Ta2Ti2Ir3Rh (Fmmm)
functional: r2SCAN
volume: 15.4 Å³ per atom

Ga₃AlBP₅ (R3m)
functional: GFN1-xTB (tight binding)
volume: 20.2 Å³ per atom

In2Ga2NSb3 (P3m1)
functional: PET-MAD-S 1.6 (machine-learned potential)
volume: 27.3 Å³ per atom

RuN2 (Pnnm), at 3 GPa
functional: HSE06
volume: 8.7 Å³ per atom